First-principles data

O at a regular As–As bond near the interface of Al₂O₃ on GaAs(001) with an As-terminated surface, 1.0 Å into the GaAs from its upper (001) interface with Al₂O₃, arsenic-terminated (interface 1) by HISS (remark: one site in one model; the passivant doesn't stay bonded at the defect; the defect moves or rebonds away from this site; includes a wider rearrangement of the stack; not checked against measurements) -> passivation reaction energy (negative if exothermic) exchanging atoms with O2 molecules (Fermi level at mid-gap of GaAs) -2.23 eV, passivation reaction energy (negative if exothermic) from H2O, releasing H2 (Fermi level at mid-gap of GaAs) 0.53 eV